First-principles data

GGA-PBEsol gives AsLiNa2Se4 (space group I-4, No. 82) (remark: doubtful: the cell is unstable against strain in DFT) an elastic stiffness constant C11 of 38.73 GPa, an elastic stiffness constant C12 of 21.48 GPa, an elastic stiffness constant C13 of 18.39 GPa, an elastic stiffness constant C33 of 25.08 GPa and an elastic stiffness constant C44 of 10.00 GPa.

PET-OMat-S (machine-learned potential) predicts that Ag3Hg4 (space group I4/mmm, No. 139) has an elastic stiffness constant C11 of 70.96 GPa, an elastic stiffness constant C12 of 41.13 GPa, an elastic stiffness constant C13 of 44.99 GPa, an elastic stiffness constant C33 of 57.00 GPa and an elastic stiffness constant C44 of -0.36 GPa.

PET-OMat-S (machine-learned potential) gives HfMnPdRh (space group F-43m) (remark: doubtful: the cell is unstable against strain in DFT) an elastic stiffness constant C11 of 118.4 GPa, an elastic stiffness constant C12 of 154.6 GPa and an elastic stiffness constant C44 of 72.72 GPa.

vdW-DF2 gives Pb2MnTeO6 (space group Fm-3m) (remark: not the ground state; doubtful) an elastic stiffness constant C11 of 212.9 GPa, an elastic stiffness constant C12 of 91.32 GPa and an elastic stiffness constant C44 of -88.75 GPa.

PET-OMat-S (machine-learned potential) gives GaHfNiPt (space group F-43m, No. 216) (remark: doubtful: the cell is unstable against strain in DFT) an elastic stiffness constant C11 of 165.9 GPa, an elastic stiffness constant C12 of 171.9 GPa and an elastic stiffness constant C44 of -98.60 GPa.

PET-OMAD-S (machine-learned potential) gives AuHfTi (space group P-3m1, No. 164) an elastic stiffness constant C11 of 172.5 GPa, an elastic stiffness constant C12 of 106.7 GPa, an elastic stiffness constant C13 of 90.64 GPa, an elastic stiffness constant C33 of 258.6 GPa and an elastic stiffness constant C44 of 25.38 GPa.

PET-OMat-S (machine-learned potential) gives Ag2CuSbTe4 (space group I-42m, No. 121) an elastic stiffness constant C11 of 52.08 GPa, an elastic stiffness constant C12 of 37.21 GPa, an elastic stiffness constant C13 of 39.97 GPa, an elastic stiffness constant C33 of 49.49 GPa and an elastic stiffness constant C44 of 12.48 GPa.

GGA-PBEsol gives PdSi2V (space group P4/mmm, No. 123) (remark: doubtful: the cell is unstable against strain in DFT) an elastic stiffness constant C11 of 183.4 GPa, an elastic stiffness constant C12 of 206.9 GPa, an elastic stiffness constant C13 of 139.8 GPa, an elastic stiffness constant C33 of 272.9 GPa and an elastic stiffness constant C44 of 18.10 GPa.